{"formula": "(100)-oriented orthorhombic lanthanum monogermanide surface", "sg": "Cmcm, no. 63", "case": "film thickness 11.3 Å", "xc": "DFT-HSE06", "density of states within about 0.2 eV of the Fermi level [states/eV per atom]": 0.597}